DFT results

crystal  system  theory  remark  Rice-Wang change in work of separation per solute atom, solute on the Ta fracture surface (negative if embrittling) [eV]
Ti on Ni sites at the coincidence-matched bcc Ta(110)/NiAl(110) interface  area per solute 0.70 nm², surface cell ratio 2:3, relative rotation 0°, residual Ta strain 0.1% / 0.1%  RPBE  the same calculation in r2SCAN missed its lab check; an idealized interface, with no sites tried inside the Ta; the conductor would break within itself first  0.74